Calculated properties

Calculations on the gas-phase dissociation Ti(iPr)(OMe)3⁺ → Ti(iPr)(OMe)2⁺ (rearranged) + OCH3 with ωB97M-V//ωB97X-D3(BJ) (remark: not checked against measurements) yield an E<sub>diss</sub> at 0 K of 3.08 eV.

Calculations on AlN(10-10), with one OH on each top Al and one H on each top N, after replacing 6.5 OH per nm² by F (A = 0.93 nm² per surface cell) with rev-vdW-DF2//r2SCAN+rVV10 (remark: the starting surface has a lower form) yield a change in the vacuum level from the unmodified surface, with potentials aligned deep in the slab of 1.55 eV.

Calculations on a Ga atom (bonded to 5 O; to 4 O without the defect; 2.68 Å from the defect) at an O vacancy (charge +2; the missing O was bonded to 1 In, 1 Ga and 2 Zn; nearest metals Zn at 1.8 Å, In at 2.1 Å, Zn at 2.5 Å, Ga at 2.7 Å and Zn at 3.1 Å) in amorphous In-Ga-Zn oxide (In:Ga:Zn = 2:1:3) with r²SCAN (remark: such values missed their lab check; a learned potential made the glass; includes a lasting rearrangement of the glass) yield a C_Q (e²qQ/h) of ⁷¹Ga of 24.1 MHz and a η<sub>Q</sub> of 0.62.

Calculations on the aqueous-phase reaction of HF plus HCl with the low-k SiCOH model cluster Si(CH<sub>3</sub>)<sub>3</sub>–OSiH<sub>3</sub> that breaks the Si–O bond (explicit solvation by 3 extra waters, 1 molar etchant in preassociated form, direct channel, not via an adduct) with LC-ωPBE-D3(BJ)/SMD//B3LYP-D4 (remark: this method missed its lab check) yield a Gibbs free energy of the reactant complex relative to the separated reactants at 25 °C of 25.8 kJ mol⁻¹, a free-energy barrier from the separated reactants at 25 °C for forming Si–F and breaking Si–O with 3 H transfers of 84.3 kJ mol⁻¹ and a G<sub>rel</sub> of the product complex (25 °C, reference: infinitely separated reactants) of 17.1 kJ mol⁻¹.

Calculations on the reaction O-H* + Si2H6 → O-SiH2(SiH3)* + H2 on OH-terminated amorphous SiO<sub>2</sub> (4.1 OH nm⁻²) (supercell area 1.45 nm², p<sub>gas</sub> = 10 Pa) with transition-state theory on HSE06-D3(BJ)//r2SCAN+rVV10 (remark: r2SCAN+rVV10 missed its lab check on sticking probabilities; one patch of a glass that a learned potential made; the slab has a lower form) yield a log10 of the net rate per site in s⁻¹ at 150 °C, for this reaction in the absence of competing ones of -11.5, a log10 of the net rate per site in s⁻¹ at 250 °C, for this reaction in the absence of competing ones of -9.4, a log10 of the net rate per site in s⁻¹ at 350 °C, for this reaction in the absence of competing ones of -7.9 and a log10 of the net rate per site in s⁻¹ at 450 °C, for this reaction in the absence of competing ones of -6.9.

Calculations on a N–H defect pair (N<sub>O</sub>–H<sub>i</sub>) in monoclinic hafnium oxide [P2<sub>1</sub>/c, #14] (defect charge +2, O site with CN = 3, C1 point symmetry) with HSE06 at r2SCAN's lattice yield a H-N bond distance at the defect site of 1.018 Å and a H···A distance (A = nearest acceptor faced by the defect H, here O) of 2.111 Å.

Calculations on a Si atom (bonded to 1 O at 1.64 Å and 3 N at 1.74 to 1.81 Å; 0.9 Å into the amorphous Si3N4 from the interface) in a stack of SiO2 on Si3N4 (model 2) with r2SCAN ΔSCF on HSE06 geometries (remark: atoms' shifts narrowly missed their lab check; one small model of the interface; the frozen core made Si's shifts 12% too large in test molecules) yield a Si 2p core-electron binding energy shift (ΔCEBE), with the a-Si<sub>3</sub>N<sub>4</sub> interior average set to zero of 1.01 eV.

Calculations on Sn_Ga with added F near the a-Al<sub>2</sub>O<sub>3</sub>/a-InGaZnO<sub>4</sub> interface (2.5 Å from interface 1 on the amorphous InGaZnO<sub>4</sub> side) with HSE (remark: one site in one model; includes a wider rearrangement of the stack; not checked against measurements) yield an E<sub>b</sub>(F) referenced to F interstitial 6.3 Å inside a-InGaZnO<sub>4</sub>, bound > 0, E<sub>F</sub> = E<sub>V</sub> of a-InGaZnO<sub>4</sub> of -2.10 eV, a binding energy versus interstitial F 6.3 Å into amorphous InGaZnO<sub>4</sub>, positive if bound, E<sub>F</sub> at the center of the a-InGaZnO<sub>4</sub> band gap of 0.52 eV and a binding energy (positive if bound) relative to interstitial F 6.3 Å into the amorphous InGaZnO<sub>4</sub>, Fermi level at the CBM of amorphous InGaZnO<sub>4</sub> of 0.65 eV.

With r2SCAN with HSE06 band edges, we obtain for a substitutional Pb impurity at the Si site (Pb<sub>Si</sub>) in zinc-blende GeSi [F-43m, #216] (μ<sub>i</sub> = μ<sub>i</sub>(pure element) for every species) (remark: not checked against measurements) a formation energy with the Fermi level at midgap of 1.06 eV and a defect charge state q (E<sub>F</sub> at midgap) of 0.00 e.

Calculations on decomposition of adsorbed CHNH<sub>2</sub> to adsorbed NH<sub>2</sub> and adsorbed CH on Ni/Si-terminated NiSi(111) with optB88-vdW//rev-vdW-DF2 (remark: not checked against measurements) yield an energy of reaction with all species adsorbed separately of -0.57 eV.

Calculations on the reaction Mo(CO)6 → Mo(CO)5* + CO* at a full inhibitor layer of bis(dimethylamino)dimethylsilane (bound by SiMe2(NMe2)2 → SiC4H12N* + C2H6N*; 1.3 per nm²) on bare tungsten(110) (supercell area 1.48 nm², p<sub>gas</sub> = 10 Pa) with transition-state theory on rev-vdW-DF2//r2SCAN+rVV10 (remark: not checked against measurements; from a constrained structure, not a true saddle; other bonds change too; the inhibitors move aside, over an unknown barrier; the rate leaves out the wait in a deeper state, so may be far too fast; the top may be a constrained point on the way into the layer; with estimated vibrations) yield a log10 of the net rate per site in s⁻¹ at 150 °C, for this reaction in the absence of competing ones of -3.5, a log10 of the net rate per site in s⁻¹ at 250 °C, for this reaction in the absence of competing ones of -3.3 and a log10 of the net rate per site in s⁻¹ at 350 °C, for this reaction in the absence of competing ones of -3.1.

With PBE0-D3(BJ)//ωB97X-D3(BJ), we obtain for the pre-reaction adduct of MoO<sub>2</sub>Br<sub>2</sub> with the OSiH<sub>2</sub>OSiH<sub>2</sub> ring en route to MoO<sub>2</sub>(OSiH<sub>2</sub>OSiH<sub>2</sub>Br)Br in the gas phase (singlet; second reactant: a molecular model of a siloxane ring of two Si; surface modeled: silica) (remark: not checked against measurements) a relative enthalpy ΔH at 298 K (isolated reactants taken as zero) of -52.0 kJ mol⁻¹.